The reaction O-H* + HfCl4 → O-HfCl3* + HCl at a full inhibitor layer of aniline (bound by aniline + OH* → C6H6N* + H2O; 4.6 per nm²), less one molecule per cell, on monoclinic HfO2(-111) hydroxylated to 2.3 OH/nm² at terminal sites and 2.3 OH/nm² at bridging sites (cell footprint 1.31 nm², gas pressure set to 10 Pa) was studied in transition-state theory on r2SCAN+rVV10 (remark: not checked against measurements; with estimated vibrations), where its lg(r_net / s⁻¹) per site, competing pathways excluded, T = 150 °C equals -4.9, its lg(r_net / s⁻¹) per site, competing pathways excluded, T = 250 °C equals -4.2 and its lg(r_net / s⁻¹) per site, competing pathways excluded, T = 350 °C equals -3.8.